DFT results

compound  space group  case  method  remark  result  experimental value
Sn2Si  No. 20  -  HSE06  -  computed minimum direct energy gap 1.76 eV; computed energy gap including spin-orbit interaction 1.24 eV  -
La2PtGe2  No. 92  -  r2SCAN  -  magnetic moment per atom 0.00 μ_B/atom  -
KCu3Mg2Ru2O12  No. 201  -  r²SCAN+U  -  ρ_calc 5.44 g/cm³; formation energy with respect to competing phases 33 meV atom⁻¹  -
PbTiO4  No. 61  -  r²SCAN+rVV10  -  average volume per atom 12.0 Å3/atom  -
CsPO3  No. 14  -  r²SCAN0  -  computed minimum direct energy gap 8.32 eV; ρ_calc 3.80 g/cm³; formation energy with respect to competing phases -89 meV atom⁻¹  -
rutile SnO2  No. 136  -  r²SCAN+rVV10  -  ρ_calc 6.95 g/cm³; cohesion energy 5.01 eV/atom  density = 6.95 g/cm³ (298 K), cohesive energy = 1370 kJ/mol (tetragonal, atomization energy at 0 K)
NaBaAlTeO6  F-43m  (210) surface  r2SCAN  may be polar  surface energy γ 1.14 J/m2  -
CuHgPCl  Cmmm  -  r²SCAN+rVV10  -  ρ_calc 5.87 g/cm³; formation energy with respect to competing phases 95 meV atom⁻¹; cohesion energy 2.78 eV/atom; density of states at the Fermi level 0.18 per eV per atom  -